Simulation summary

Calculations on D019 Ni₃Sn (+2.4% uniaxial strain along [1-100], other dimensions held) with MACE-MPA-0 (machine-learned potential) (remark: without LO-TO splitting) yield a highest zone-center phonon frequency of 228 cm-1. With DFT (PBEsol), we obtain for orthorhombic Sc₂ZrN₃ (scandium zirconium nitride) (space group Immm, #71) (-1% uniaxial strain along [010]) (remark: without LO-TO splitting) a highest zone-center phonon frequency of 552 cm-1. With PET-MAD-S 1.6 (machine-learned potential), we obtain for cubic Nb₆WAl intermetallic (space group Pm3̄, #200) (remark: without LO-TO splitting) a highest zone-center phonon frequency of 270 cm-1. Calculations on trigonal Pb₂Sn₂ZnTe₅ (lead tin zinc telluride) (space group P3m1, #156) with DFT (r2SCAN) (remark: without LO-TO splitting) yield a highest zone-center phonon frequency of 179 cm-1. Calculations on cubic PbZn₃Te₄ (lead zinc telluride) (space group P4̄3m, #215) with DFT (PBEsol) (remark: without LO-TO splitting) yield a highest zone-center phonon frequency of 163 cm-1. Calculations on rhombohedral Zn₅SSe₃Te (space group R3m, #160) with DFT (PBEsol) (remark: without LO-TO splitting) yield a highest zone-center phonon frequency of 317 cm-1. Calculations on monoclinic Ba₂N₂H (space group C2/c, #15) (+1% biaxial strain in the (001) plane) with DFT (r2SCAN) (remark: without LO-TO splitting) yield a highest zone-center phonon frequency of 1306 cm-1. Calculations on Ni4N (space group Pm-3m) (-1.6% biaxial strain in the (001) plane) with PET-OMat-S (machine-learned potential) (remark: without LO-TO splitting) yield a highest zone-center phonon frequency of 626 cm-1.